Simulation summary

SrAg₂Hg [Cmcm, no. 63], +2.4% [001] uniaxial strain
functional: r2SCAN+SOC
D(E) averaged from about 0.2 eV below to about 0.2 eV above E_F: 0.409 states/eV per atom

δ-TiH₂
functional: DFT (PBE)
D(E) averaged from about 0.2 eV below to about 0.2 eV above E_F: 0.585 states/eV per atom
mean Fermi speed: 1.878 10⁵ m/s